{"compound": "C18H12F4N2S2", "space_group": "#14", "method": "r2SCAN+rVV10", "enthalpy of formation [eV/atom]": -0.16}